DFT results

Task: estimate the DFT (r2SCAN) result for RbCdInCl₆ in P312, #149.
Answer: m_e* 0.67 m0

Q: What does DFT (PBEsol) give for CuGaC₄PN₃ in R3m, #160 (remark: doubtful)?
A: The m_e* is 2.13 m0.